gas-phase reaction AlH2(NHMe) → AlH3 + HN=CH2
functional: transition-state theory on PBE0-D3(BJ)
remark: not checked against measurements; the saddle lies below the separated products
common logarithm of the unimolecular rate coefficient in the high-pressure limit (s⁻¹), 200 °C: -6.5
common logarithm of the unimolecular rate coefficient in the high-pressure limit (s⁻¹), 300 °C: -2.4
common logarithm of the unimolecular rate coefficient in the high-pressure limit (s⁻¹), 400 °C: 0.5

gas-phase reaction BH2(OiPr) → BH3 + Me2CO
functional: transition-state theory on PBE0-D3(BJ)
remark: not checked against measurements; the saddle lies below the separated products
common logarithm of the unimolecular rate coefficient in the high-pressure limit (s⁻¹), 200 °C: -6.0
common logarithm of the unimolecular rate coefficient in the high-pressure limit (s⁻¹), 300 °C: -2.5
common logarithm of the unimolecular rate coefficient in the high-pressure limit (s⁻¹), 400 °C: 0.0

gas-phase reaction Hf(OEt)4 → Hf(OH)(OEt)3 + C2H4
functional: transition-state theory on r2SCAN-D4//PBE0-D3(BJ)
remark: not checked against measurements
common logarithm of the unimolecular rate coefficient in the high-pressure limit (s⁻¹), 200 °C: -15.4
common logarithm of the unimolecular rate coefficient in the high-pressure limit (s⁻¹), 300 °C: -10.3
common logarithm of the unimolecular rate coefficient in the high-pressure limit (s⁻¹), 400 °C: -6.8

gas-phase reaction Bi(NEtMe)3 → Bi(NHMe)(NEtMe)2 + C2H4
functional: transition-state theory on ωB97M(2)//PBE0-D3(BJ)
remark: not checked against measurements
common logarithm of the unimolecular rate coefficient in the high-pressure limit (s⁻¹), 200 °C: -15.4
common logarithm of the unimolecular rate coefficient in the high-pressure limit (s⁻¹), 300 °C: -10.4
common logarithm of the unimolecular rate coefficient in the high-pressure limit (s⁻¹), 400 °C: -6.9

gas-phase reaction AlMe2(tBu) → AlHMe2 + Me2C=CH2
functional: transition-state theory on PBE0-D3(BJ)
remark: not checked against measurements
common logarithm of the unimolecular rate coefficient in the high-pressure limit (s⁻¹), 200 °C: -1.4
common logarithm of the unimolecular rate coefficient in the high-pressure limit (s⁻¹), 300 °C: 1.0
common logarithm of the unimolecular rate coefficient in the high-pressure limit (s⁻¹), 400 °C: 2.7

the gas-phase reaction ZrCl3(OiPr) → ZrHCl3 + Me2CO
functional: transition-state theory on r2SCAN-D4//PBE0-D3(BJ)
remark: not checked against measurements; the saddle lies below the separated products; a structure keeps a stray imaginary mode
common logarithm of the unimolecular rate coefficient in the high-pressure limit (s⁻¹), 200 °C: -10.4
common logarithm of the unimolecular rate coefficient in the high-pressure limit (s⁻¹), 300 °C: -5.3
common logarithm of the unimolecular rate coefficient in the high-pressure limit (s⁻¹), 400 °C: -1.8

gas-phase reaction SiH3(NHMe) → SiH4 + HN=CH2
functional: transition-state theory on ωB97M-V//PBE0-D3(BJ)
remark: not checked against measurements
common logarithm of the unimolecular rate coefficient in the high-pressure limit (s⁻¹), 200 °C: -25.1
common logarithm of the unimolecular rate coefficient in the high-pressure limit (s⁻¹), 300 °C: -18.5
common logarithm of the unimolecular rate coefficient in the high-pressure limit (s⁻¹), 400 °C: -13.9

gas-phase reaction BCl2(NHEt) → BCl2(NH2) + C2H4
functional: transition-state theory on ωB97M-V//PBE0-D3(BJ)
remark: not checked against measurements
common logarithm of the unimolecular rate coefficient in the high-pressure limit (s⁻¹), 200 °C: -24.7
common logarithm of the unimolecular rate coefficient in the high-pressure limit (s⁻¹), 300 °C: -18.0
common logarithm of the unimolecular rate coefficient in the high-pressure limit (s⁻¹), 400 °C: -13.2

gas-phase reaction AlCl2(OEt) → AlHCl2 + MeCHO
functional: transition-state theory on r2SCAN-D4//PBE0-D3(BJ)
remark: not checked against measurements; the saddle lies below the separated products
common logarithm of the unimolecular rate coefficient in the high-pressure limit (s⁻¹), 200 °C: -3.1
common logarithm of the unimolecular rate coefficient in the high-pressure limit (s⁻¹), 300 °C: 0.7
common logarithm of the unimolecular rate coefficient in the high-pressure limit (s⁻¹), 400 °C: 2.6

the gas-phase reaction Hf(NHMe)4 → HfH(NHMe)3 + HN=CH2
functional: transition-state theory on CCSD(T)//PBE0-D3(BJ)
remark: not checked against measurements; the saddle lies below the separated products
common logarithm of the unimolecular rate coefficient in the high-pressure limit (s⁻¹), 200 °C: -6.8
common logarithm of the unimolecular rate coefficient in the high-pressure limit (s⁻¹), 300 °C: -3.4
common logarithm of the unimolecular rate coefficient in the high-pressure limit (s⁻¹), 400 °C: -1.0

gas-phase reaction BiH2(OEt) → BiH2(OH) + C2H4
functional: transition-state theory on ωB97M(2)//PBE0-D3(BJ)
remark: not checked against measurements
common logarithm of the unimolecular rate coefficient in the high-pressure limit (s⁻¹), 200 °C: -14.7
common logarithm of the unimolecular rate coefficient in the high-pressure limit (s⁻¹), 300 °C: -9.7
common logarithm of the unimolecular rate coefficient in the high-pressure limit (s⁻¹), 400 °C: -6.2

gas-phase reaction SnMe3(OiPr) → SnHMe3 + Me2CO
functional: transition-state theory on PBE0-D3(BJ)
remark: not checked against measurements
common logarithm of the unimolecular rate coefficient in the high-pressure limit (s⁻¹), 200 °C: -8.2
common logarithm of the unimolecular rate coefficient in the high-pressure limit (s⁻¹), 300 °C: -4.5
common logarithm of the unimolecular rate coefficient in the high-pressure limit (s⁻¹), 400 °C: -1.8

gas-phase reaction AlH2(OH) → AlH + H2O
functional: transition-state theory on CCSD(T)//PBE0-D3(BJ)
remark: not checked against measurements
common logarithm of the unimolecular rate coefficient in the high-pressure limit (s⁻¹), 200 °C: -20.9
common logarithm of the unimolecular rate coefficient in the high-pressure limit (s⁻¹), 300 °C: -14.8
common logarithm of the unimolecular rate coefficient in the high-pressure limit (s⁻¹), 400 °C: -10.5

gas-phase reaction SbH2(NEtMe) → SbH3 + MeN=CHMe
functional: transition-state theory on PBE0-D3(BJ)
remark: not checked against measurements
common logarithm of the unimolecular rate coefficient in the high-pressure limit (s⁻¹), 200 °C: -14.6
common logarithm of the unimolecular rate coefficient in the high-pressure limit (s⁻¹), 300 °C: -9.7
common logarithm of the unimolecular rate coefficient in the high-pressure limit (s⁻¹), 400 °C: -6.2

gas-phase reaction PH2(NMe2) → PH3 + MeN=CH2
functional: transition-state theory on CCSD(T)//PBE0-D3(BJ)
remark: not checked against measurements
common logarithm of the unimolecular rate coefficient in the high-pressure limit (s⁻¹), 200 °C: -21.2
common logarithm of the unimolecular rate coefficient in the high-pressure limit (s⁻¹), 300 °C: -15.2
common logarithm of the unimolecular rate coefficient in the high-pressure limit (s⁻¹), 400 °C: -10.9

the gas-phase reaction GaH2(vinyl) → GaH3 + C2H2
functional: transition-state theory on ωB97M(2)//PBE0-D3(BJ)
remark: not checked against measurements
common logarithm of the unimolecular rate coefficient in the high-pressure limit (s⁻¹), 200 °C: -10.0
common logarithm of the unimolecular rate coefficient in the high-pressure limit (s⁻¹), 300 °C: -5.9
common logarithm of the unimolecular rate coefficient in the high-pressure limit (s⁻¹), 400 °C: -3.1